Calculated properties

Formula, Functional, "C–H distance in the transition state, breaking bond [Å]", H···O distance in the TS geometry (bond making) [Å], "ν_imag of the transition state (magnitude, slab frozen) [1/cm]", "q_ads(TS), net Bader charge [e]", Zero-point energy correction to the forward activation energy [eV]
"conversion of surface-bound cyclo[C(O)CCH2CHCCCH2CH2] to cyclo[C(O)CCHCHCCCH2CH2] by O adatoms, with OH* as co-product, on Ir(100)", rev-vdW-DF2, 1.41, 1.17, 1185, -1.43, -0.15